| crystal | case | theory | result |
|---|---|---|---|
| 4H-SiC | vanadium substituting for Si, 4H polytype, charge -1, spin 1, on the quasi-cubic site of Si, about C3v symmetry, nucleus: C with 3 Si at 1.84 to 1.85 Å and 1 V at 2.03 Å, 2.03 Å from the atom with the most spin, mean of 3 alike | DD-PBE0 on HSE06 geometries | ¹³C isotropic hyperfine parameter a_iso -11.9 MHz; dipolar part of the ¹³C hyperfine interaction, (A∥ − A_iso)/2 0.39 MHz; N↑ − N↓ in the atom's Voronoi cell 0.003 electrons |
| cubic diamond (C) | O_C-Ge_C complex, charge +1, spin 1/2, about Cs symmetry, nucleus: C with 4 C at 1.53 to 1.55 Å, 2.32 Å from the atom with the most spin, mean of 2 alike | HSE06 | ¹³C isotropic hyperfine parameter a_iso 41.5 MHz; dipolar part of the ¹³C hyperfine interaction, (A∥ − A_iso)/2 5.14 MHz; N↑ − N↓ in the atom's Voronoi cell 0.042 electrons; s-projected spin magnetization within the atom's PAW sphere 0.006 electrons; l = 1 component of the spin population in the atom's PAW sphere 0.024 electrons |